trigonal Ba₄Nb₂O₉ (barium niobium oxide) (P3̄c1) / r²SCAN / density 5.64 g/cm³ / energy above competing phases 88 meV/atom / cohesive energy 6.15 eV/atom
rhombohedral Y₃IrO₆ (yttrium iridium oxide) (R3̄) / r²SCAN / density 6.83 g/cm³ / energy above competing phases 78 meV/atom / cohesive energy 6.70 eV/atom
tetragonal magnesium diboride (I4₁/amd) / r²SCAN+rVV10 / density 2.73 g/cm³ / energy above competing phases 144 meV/atom / cohesive energy 4.85 eV/atom / states at Fermi level 0.17 per eV per atom; vs measured: MgB2 (P6/mmm): density = 2.57 g/cm³, cohesive energy = 323.3 kcal/mol (derived from formation enthalpy at 298 K)
Mg2Co3Si (P63/mmc) / r²SCAN / density 5.32 g/cm³ / energy above competing phases -27 meV/atom / cohesive energy 3.90 eV/atom / states at Fermi level 0.65 per eV per atom
cubic intermetallic YZr₂Sn (Fm3̄m) / r²SCAN+rVV10 / density 6.95 g/cm³ / energy above competing phases 415 meV/atom / cohesive energy 5.06 eV/atom / states at Fermi level 1.15 per eV per atom
monoclinic Ga₄SnO₈ (gallium tin oxide) (C2/m) / r²SCAN+rVV10 / density 5.86 g/cm³ / energy above competing phases 17 meV/atom / cohesive energy 5.04 eV/atom
Ti3GeO8 (C222) / r²SCAN / density 4.25 g/cm³ / energy above competing phases 29 meV/atom / cohesive energy 6.29 eV/atom
hexagonal intermetallic CaCdSn (P6̄2m) / r²SCAN / density 5.68 g/cm³ / energy above competing phases 15 meV/atom / cohesive energy 2.71 eV/atom / states at Fermi level 0.11 per eV per atom
triclinic Na₅Cu₃HAs₄O₁₆ (P1̄) / r²SCAN+U / density 4.00 g/cm³ / energy above competing phases -14 meV/atom
Cs3Rb(O2)4 (I-42m) / r²SCAN / density 3.48 g/cm³ / energy above competing phases 51 meV/atom / cohesive energy 3.03 eV/atom
orthorhombic NaMoN₂ (sodium molybdenum nitride) (Pbca) / r²SCAN / density 4.10 g/cm³ / energy above competing phases 68 meV/atom / cohesive energy 4.54 eV/atom / states at Fermi level 0.40 per eV per atom
rhombohedral ScSb₃S₆ (R3̄) / r²SCAN+rVV10 / density 3.89 g/cm³ / energy above competing phases 80 meV/atom / cohesive energy 3.80 eV/atom